Q: What does non-SCC DFTB+LJ (tight binding) give for the (11-20) surface of w-BN (P63mc) (6.4 Å film)?
A: The surface energy is 1.5 J/m2.

Q: What does DFT (r2SCAN) give for the (100) surface of CsAgF3 (I4/mcm) (6.3 Å film)?
A: The surface energy is 0.3 J/m2.

Q: What does DFT (r2SCAN) give for the (0001) surface of corundum-type rhodium sesquioxide (film 9.2 angstroms in thickness) (remark: doubtful: it includes the strain energy of another functional's geometry)?
A: The surface energy is 1.6 J/m2.

Q: What does DFT (PBEsol) give for the (101) surface of Co2NiSi6 (I4/mmm) (7.4 Å film) (remark: doubtful: it includes the strain energy of another functional's geometry)?
A: The surface energy is 1.9 J/m2.

Task: estimate the PET-OMat-S (machine-learned potential) result for the (101) surface of RuNiSi4 (P4/mmm) (6.4 Å film).
Answer: surface energy 1.1 J/m2

Task: estimate the DFT (r2SCAN) result for the (010) surface of CuAl3 (#166) (film 8.4 angstroms in thickness) (remark: doubtful: it includes the strain energy of another functional's geometry).
Answer: surface energy 1.1 J/m2

Task: estimate the MACE-MPA-0 (machine-learned potential) result for the (110) surface of MgMnN2 (#122) (film 9.6 angstroms in thickness).
Answer: surface energy 1.1 J/m2

Task: estimate the PET-OMat-S (machine-learned potential) result for the (100) surface of CeAgSb2 (#129) (film 6.5 angstroms in thickness).
Answer: surface energy 0.8 J/m2

Q: What does DFT (r2SCAN) give for the (001) surface of C54 TiSi2 (Fddd) (4.3 Å film) (remark: doubtful: it includes the strain energy of another functional's geometry)?
A: The surface energy is 1.9 J/m2.

Q: What does DFT (PBEsol) give for the (100) surface of Al5P3As2 (Imm2) (5.9 Å film)?
A: The surface energy is 1.0 J/m2.

Task: estimate the optB88-vdW result for the (111) surface of L12 LaPd3 (#221) (film 9.6 angstroms in thickness).
Answer: surface energy 1.3 J/m2

Task: estimate the DFT (PBEsol) result for the (10-10) surface of V2C (divanadium carbide) (#164) (film 7.5 angstroms in thickness).
Answer: surface energy 3.6 J/m2

Task: estimate the DFT (PBE) result for the (11-20) surface of ordered Ta0.5Nb0.5C (#187) (film 7.6 angstroms in thickness).
Answer: surface energy 2.4 J/m2

Task: estimate the DFT (PBEsol) result for the (100) surface of Ni2GeNb (Pmmn) (8.0 Å film) (remark: doubtful: it includes the strain energy of another functional's geometry).
Answer: surface energy 2.4 J/m2

Task: estimate the DFT (PBEsol) result for the (10-10) surface of wurtzite InN (P63mc) (6.1 Å film).
Answer: surface energy 1.3 J/m2

Q: What does DFT (PBE) give for the (11-20) surface of Nb2C (niobium subcarbide) (#164) (film 6.3 angstroms in thickness)?
A: The surface energy is 3.0 J/m2.

Q: What does PET-MAD-S 1.6 (machine-learned potential) give for the (110) surface of chalcopyrite CaGeN2 (film 3.8 angstroms in thickness)?
A: The surface energy is 1.4 J/m2.

Q: What does DFT (r2SCAN) give for the (010) surface of TaNbAsP (#44) (film 3.4 angstroms in thickness) (remark: doubtful: it includes the strain energy of another functional's geometry)?
A: The surface energy is 1.8 J/m2.

Measurements on Ti (phase not stated) find a mean surface energy of 1.7 J/m² (high temperature, printed temperature unit doubtful).
Task: estimate the MACE-MPA-0 (machine-learned potential) result for the (110) surface of Ti (Fm-3m) (11.5 Å film).
Answer: surface energy 1.9 J/m2

Task: estimate the DFT (PBE) result for the (10-10) surface of Ti3CN2 (P-3m1) (10.5 Å film).
Answer: surface energy 3.0 J/m2

In the lab, Ni (phase not stated) shows a mean surface energy of 1.81 J/m² (at melting point).
Task: estimate the DFT (PBEsol) result for the (11-20) surface of hcp nickel (film 7.5 angstroms in thickness) (remark: doubtful: it includes the strain energy of another functional's geometry).
Answer: surface energy 2.6 J/m2

Task: estimate the DFT-LDA result for the (010) surface of ScVSi2 (#26) (film 5.0 angstroms in thickness) (remark: doubtful: it includes the strain energy of another functional's geometry).
Answer: surface energy 2.2 J/m2

Task: estimate the SevenNet-0 (machine-learned potential) result for the (001) surface of CuTaS3 (#62) (film 11.7 angstroms in thickness).
Answer: surface energy 0.2 J/m2

Task: estimate the DFT (PBEsol) result for the (010) surface of Ag2CuSn (#11) (film 6.9 angstroms in thickness).
Answer: surface energy 0.9 J/m2

Task: estimate the DFT-LDA result for the (11-20) surface of PdZn (#166) (film 5.7 angstroms in thickness).
Answer: surface energy 1.7 J/m2

Task: estimate the DFT (r2SCAN) result for the (010) surface of Fe5Co (#65) (film 4.0 angstroms in thickness) (remark: doubtful: it includes the strain energy of another functional's geometry).
Answer: surface energy 2.6 J/m2

Q: What does CHGNet 0.3.0 (machine-learned potential) give for the (10-10) surface of delta′-niobium mononitride (#194) (film 5.1 angstroms in thickness)?
A: The surface energy is 0.8 J/m2.

Task: estimate the MACE-MPA-0 (machine-learned potential) result for the (100) surface of ZnSnO3 (C2/m) (19.0 Å film).
Answer: surface energy 0.7 J/m2

Measurements on SiO2 (phase not stated) find a mean surface energy of 0.287 J/m².
Q: What does DFT (PBE) give for the (110) surface of SiO2 (silicon dioxide) (#82) (film 6.3 angstroms in thickness)?
A: The surface energy is 1.6 J/m2.

When the (110) surface of GaAs (F-43m) is measured, the surface energy is 0.86 J/m² (zinc-blende, (110) face).
Task: estimate the DFT (PBE) result for the (110) surface of zincblende gallium(III) arsenide (film 4.1 angstroms in thickness).
Answer: surface energy 0.4 J/m2

Q: What does SevenNet-0 (machine-learned potential) give for the (001) surface of Mo2Fe (#69) (film 19.3 angstroms in thickness)?
A: The surface energy is 2.7 J/m2.

Task: estimate the PBE+D3 result for the (11-20) surface of In2GaP3 (#156) (film 6.1 angstroms in thickness) (remark: doubtful: it includes the strain energy of another functional's geometry).
Answer: surface energy 0.8 J/m2